When CaPt2AlGa (P4/nmm) is calculated with r2SCAN (remark: without LO-TO splitting), the highest zone-center phonon is 331 cm⁻¹.
When Zr4Ir2Co (R-3m) (at p = 8 GPa) is calculated with PBEsol, the density of states within about 0.2 eV of the Fermi level is 0.753 states/eV per atom, the spin polarisation near the Fermi level is 17.32 % and the largest spin moment on one atom is 0.801 μB.
When ZnV2S6 (C2/m) is calculated with rev-vdW-DF2, the volume is 17 Å³ per atom.
When Sr2Zn3Ga4Si (P-4m2) (biaxially strained by -1.6% in the (001) plane) is calculated with PBEsol, the mean in-plane stress, positive in tension is -1.454 GPa.